Simulation summary

## CrNi₇ intermetallic in #123
GGA-PBEsol results
D(E) averaged from about 0.4 eV below to about 0.4 eV above E_F: 1.605 states/eV per atom
spin polarisation of the electronic states near the Fermi level: -22.60 %
maximum local spin moment: 0.750 μ_B

## Ti₆NbMoC₄ (titanium niobium molybdenum carbide) in #160, neutral H in an interstitial position, supercell of 24 atoms
GGA-PBEsol results
D(E) averaged from about 0.4 eV below to about 0.4 eV above E_F: 0.718 states/eV per atom

## NbCoP in Pnma
r²SCAN results
formation energy per atom: -0.89 eV per atom

## Ca₂MnBr₆ (calcium manganese bromide), neutral Mn-on-Ca antisite in a sheet, 27-atom cell, μ_i = μ_i(pure element)
GGA-PBEsol results
formation energy E_f: 4.10 eV

## SrMg2Au4Al in R-3m
r²SCAN results
unit-cell parameter a: 4.523 Å
unit-cell parameter c: 28.03 Å
ρ: 9.542 g/cm^3
mean distance to the closest neighbouring atom: 2.772 Å
separation of the closest pair of atoms: 2.663 Å

## K₅PdO₂Br in #123, neutral K interstitial, 36-atom cell, μ_i = μ_i(pure element)
BEEF-vdW results
remark: doubtful: it includes the strain energy of another functional's geometry
formation energy E_f: 1.06 eV

## Ir5Pt in Cmmm, (010) surface, 5.8 Å film
HSE results
remark: doubtful: it includes the strain energy of another functional's geometry
surface energy σ: 3.52 J/m^2

## Sc₄HfRu intermetallic in #123
PET-OMAD-S (machine-learned potential) results
softest optical mode frequency at q = 0 (negative if unstable): 52.64 cm^-1